First-principles data

AlB2-type ThNi<sub>2</sub> by RPA on RPBE's orbitals, for r2SCAN's lowest face → γ<sub>RPA</sub> 1.51 J/m2
Sr<sub>2</sub>AgZn in #38 by RPA on RPBE's orbitals, for r2SCAN's lowest face → γ<sub>RPA</sub> 0.47 J/m2
Sc<sub>2</sub>BiSe in #166 by RPA on RPBE's orbitals, for r2SCAN+rVV10's lowest face → γ<sub>RPA</sub> 0.58 J/m2
TlAgO2 in R-3m by RPA on RPBE's orbitals, for r2SCAN+rVV10's lowest face → γ<sub>RPA</sub> 0.61 J/m2
cubic PbHo3N in Pm-3m, #221 by RPA on RPBE's orbitals, for r2SCAN's lowest face → γ<sub>RPA</sub> 1.10 J/m2
B1 BaO by RPA on RPBE's orbitals, for r2SCAN's lowest face → γ<sub>RPA</sub> 0.46 J/m2
TiGeSe in #129 by RPA on RPBE's orbitals, for r2SCAN's lowest face → γ<sub>RPA</sub> 0.55 J/m2
MgZr<sub>3</sub>N<sub>4</sub> in #139 by RPA on RPBE's orbitals, for r2SCAN's lowest face → γ<sub>RPA</sub> 1.68 J/m2
ZrZn<sub>2</sub>Ga in #123 by RPA on RPBE's orbitals, for r2SCAN's lowest face → γ<sub>RPA</sub> 1.73 J/m2